antipolar orthorhombic (Pbca) Hf0.5Zr0.5O2 with N on 1.56% of the anion sites and F on 1.56% of the anion sites, stress-free, one quasi-random Hf16Zr16O62NF cell
functional: r2SCAN+rVV10
remark: not checked against measurements
theoretical band gap Eg (counting any defect levels): 4.04 eV

Si-alloyed polar Pca2₁ Hf0.75Zr0.25O2 with Si on 6.25% of cation sites, stress-free, one quasi-random Hf23Zr7Si2O64 cell
functional: HSE06 on r2SCAN+rVV10 geometries
remark: not checked against measurements
theoretical band gap Eg (counting any defect levels): 5.87 eV

tetragonal (P42/nmc) phase of Hf0.75Zr0.25O2 doped with Gd on 12.5% of cation sites, with 3.12% of the O sites vacant for charge compensation, stress-free, one quasi-random Hf21Zr7Gd4O62 cell
functional: LDA
remark: not checked against measurements; nearer to cubic than to tetragonal; 4f levels left out
theoretical band gap Eg (counting any defect levels): 4.11 eV

polar orthorhombic Hf0.5Zr0.5O2 (space group 29) with cation-site Ba at 3.12% and compensating O vacancies on 1.56% of the O sublattice, (001) film at -1% biaxial strain, one quasi-random Zr16Hf15BaO63 cell, uniform polarization reversal with oxygen crossing the cation planes, through Pbcm
functional: HSE06 on r2SCAN+rVV10 geometries
theoretical band gap Eg (at the transition state): 5.17 eV

a bilayer of α-In2Se3-type In2Te3 (fourfold side down) in AbBcA CaAbC stacking, sites lettered from the bottom, anions in capitals
functional: LDA
remark: not checked against measurements; rough, as the gap is nearly or fully closed; a layer's own planes slip at some shifts, so it may keep its form only by symmetry
theoretical band gap Eg: 0.02 eV

Ga-substituted Pbca ZrO2 (antipolar orthorhombic), Ga/(all cations) = 6.25%, compensating O vacancy site fraction = 1.56%, clamped to the polar phase's (111) plane at -2% biaxial strain, in its own lowest orientation, one quasi-random Zr30Ga2O63 cell
functional: r²SCAN
remark: not checked against measurements
theoretical band gap Eg (counting any defect levels): 3.84 eV

perovskite SrZrO3 with 1 Si for Zr in 8 formula units, stress-free, space group R-3
functional: HSE06 on r2SCAN+rVV10 geometries
remark: not checked against measurements
theoretical band gap Eg: 5.13 eV

tetragonal (P42/nmc) HfO2 with La on 6.25% of the cation sites and P on 6.25% of the cation sites, stress-free, one quasi-random Hf28La2P2O64 cell
functional: r²SCAN
remark: not checked against measurements; the tetragonal cell is distorted, and is tetragonal only on average
theoretical band gap Eg (counting any defect levels): 4.93 eV

(Zn, Hf) co-doped layered hexagonal AlN with 8.33% Zn and 8.33% Hf on the cation sites, layers held flat, clamped to the wurtzite phase's (0001) plane at -1% biaxial strain, one quasi-random Al40Zn4Hf4N48 cell
functional: HSE06 on r2SCAN+rVV10 geometries
remark: this method missed its lab check
theoretical band gap Eg (counting any defect levels): 3.26 eV

bilayer of MoSiGeN4 (N-Ge-N-Mo-N-Si-N from the bottom) on MoSiGeN4 (N-Si-N-Mo-N-Ge-N from the bottom) in AbBcBbA BaAcAaB stacking, sites lettered from the bottom, anions in capitals
functional: optB86b-vdW
remark: not checked against measurements
theoretical band gap Eg: 1.23 eV

Sc,V-codoped polar orthorhombic ZrO2 (Pca2₁) with 9.38% Sc and 9.38% V on the cation sites, stress-free, one quasi-random Zr26Sc3V3O64 cell, lowest unconstrained path found for polarization reversal in 32 formula units
functional: HSE06 on r2SCAN+rVV10 geometries
theoretical band gap Eg (at the transition state): 3.64 eV

tetragonal (P42/nmc) phase of Hf0.75Zr0.25O2 doped with Ca on 6.25% of cation sites, with 3.12% of the O sites vacant for charge compensation, stress-free, one quasi-random Hf23Zr7Ca2O62 cell
functional: HSE
remark: not checked against measurements; the tetragonal cell is distorted, and is tetragonal only on average
theoretical band gap Eg (counting any defect levels): 5.79 eV

monoclinic (P21/c) Hf0.5Zr0.5O2 with Ca on 3.12% of the cation sites and W on 3.12% of the cation sites, stress-free, one quasi-random Hf15Zr15CaWO64 cell
functional: r²SCAN
remark: not checked against measurements
theoretical band gap Eg (counting any defect levels): 2.71 eV

bilayer of BiTeBr (Br-Bi-Te from the bottom) on BiTeBr (Te-Bi-Br from the bottom) in AbC AcB stacking, sites lettered from the bottom, anions in capitals
functional: optB86b-vdW
remark: not checked against measurements
theoretical band gap Eg: 1.56 eV

Ce-alloyed polar Pca2₁ HfO2 with Ce on 12.5% of cation sites, (001) film at -2% biaxial strain, one quasi-random Hf28Ce4O64 cell
functional: r2SCAN+rVV10
remark: not checked against measurements
theoretical band gap Eg (counting any defect levels): 2.40 eV

Be-substituted Pbca ZrO2 (antipolar orthorhombic), Be/(all cations) = 3.12%, compensating O vacancy site fraction = 1.56%, clamped to the polar phase's (111) plane at +2% biaxial strain, in its own lowest orientation, one quasi-random Zr31BeO63 cell
functional: HSE06 on r2SCAN+rVV10 geometries
remark: not checked against measurements
theoretical band gap Eg (counting any defect levels): 5.25 eV

layered hexagonal (held flat) ZnO with Be on 25% of the cation sites, clamped to the wurtzite phase's (0001) plane at +3% biaxial strain, one quasi-random Zn36Be12O48 cell
functional: GGA-PBEsol
remark: the same calculation in HSE06 missed its lab check
theoretical band gap Eg (counting any defect levels): 1.68 eV

wurtzite GaN doped with 4.17% Fe on the cation sites, stress-free, one quasi-random Ga46Fe2N48 cell
functional: HSE
remark: this method missed its lab check
theoretical band gap Eg (counting any defect levels): 3.09 eV

GdScO3 perovskite, (110) film at 0% biaxial strain, space group P-1
functional: DD-PBE0 on r2SCAN+rVV10 geometries
remark: not checked against measurements; 4f levels left out
theoretical band gap Eg: 6.55 eV

zinc blende AlN with Sr on 16.7% of the cation sites and Ti on 16.7% of the cation sites, stress-free, one quasi-random Al32Sr8Ti8N48 cell
functional: r2SCAN+rVV10
remark: the same calculation in HSE06 missed its lab check
theoretical band gap Eg (counting any defect levels): 1.79 eV

Mg/Hf co-doped zinc-blende Al0.67Sc0.33N (4.17% Mg and 4.17% Hf, as fractions of cation sites), stress-free, one quasi-random Al28Sc16Hf2Mg2N48 cell
functional: HSE06 on r2SCAN+rVV10 geometries
remark: this method missed its lab check
theoretical band gap Eg (counting any defect levels): 3.64 eV

4-layer stack of GaSe in AbbA CaaC BccB CbbC stacking, sites lettered from the bottom, anions in capitals
functional: rev-vdW-DF2
remark: not checked against measurements
theoretical band gap Eg: 1.03 eV

a bilayer of GaSe-type In2SSe (Se-In-In-S from the bottom) on GaSe-type In2SSe (S-In-In-Se from the bottom) in AbbA CbbC stacking, sites lettered from the bottom, anions in capitals
functional: HSE06 on r2SCAN+rVV10 geometries
remark: not checked against measurements
theoretical band gap Eg: 2.02 eV

polar orthorhombic ZrO2 (space group 29) with cation-site Ba at 6.25% and compensating O vacancies on 3.12% of the O sublattice, (001) film at 0% biaxial strain, one quasi-random Zr30Ba2O62 cell, lowest unconstrained path found for polarization reversal in 32 formula units
functional: HSE06 on r2SCAN+rVV10 geometries
theoretical band gap Eg (at the transition state): 5.24 eV

parallel bilayer of H-WTe2 on GaS in AbbA BcB stacking, sites lettered from the bottom, anions in capitals, strained to a common lattice
functional: HSE06 on r2SCAN+rVV10 geometries
remark: not checked against measurements
theoretical band gap Eg: 1.40 eV

P42/nmc Hf0.5Zr0.5O2 containing 6.25 cation% La, 6.25 cation% Y and compensating vacancies on 3.12% of O sites, stress-free, one quasi-random Hf14Zr14La2Y2O62 cell
functional: HSE
remark: not checked against measurements; the tetragonal cell is distorted, and is tetragonal only on average
theoretical band gap Eg (counting any defect levels): 5.67 eV

Al,Ta-codoped polar orthorhombic Hf0.5Zr0.5O2 (Pca2₁) with 6.25% Al and 6.25% Ta on the cation sites, (001) film at -2% biaxial strain, one quasi-random Hf14Zr14Al2Ta2O64 cell, lowest unconstrained path found for polarization reversal in 32 formula units
functional: HSE06 on r2SCAN+rVV10 geometries
theoretical band gap Eg (at the transition state): 5.39 eV

Zr-doped layered hexagonal Zn0.67Mg0.33O with charge-compensating cation vacancies (Zr on 2.08%, vacancies on 2.08% of cation sites), layers held flat, stress-free, one quasi-random Zn30Mg16ZrO48 cell
functional: HSE06 on r2SCAN+rVV10 geometries
remark: this method missed its lab check
theoretical band gap Eg (counting any defect levels): 3.28 eV

zinc blende GaN with P on 2.08% of the anion sites, stress-free, Ga48PN47 cell
functional: LDA
remark: the same calculation in HSE06 missed its lab check
theoretical band gap Eg (counting any defect levels): 1.75 eV

Si,Ti-codoped polar orthorhombic HfO2 (Pca2₁) with 6.25% Si and 6.25% Ti on the cation sites, stress-free, one quasi-random Hf28Si2Ti2O64 cell, uniform polarization reversal through the tetragonal structure
functional: HSE06 on r2SCAN+rVV10 geometries
remark: the polar phase is strongly distorted; the tetragonal structure is distorted
theoretical band gap Eg (at the transition state): 4.81 eV

AbC AcB-stacked antiparallel heterobilayer of CdCl2 on SnSe2, sites lettered from the bottom, anions in capitals, strained to a common lattice
functional: HSE06 on r2SCAN+rVV10 geometries
remark: not checked against measurements
theoretical band gap Eg: 1.49 eV

(Ca, Ta) co-doped monoclinic HfO2 (P21/c) with 3.12% Ca and 6.25% Ta on the cation sites, stress-free, one quasi-random Hf29Ta2CaO64 cell
functional: HSE
remark: not checked against measurements
theoretical band gap Eg (counting any defect levels): 5.25 eV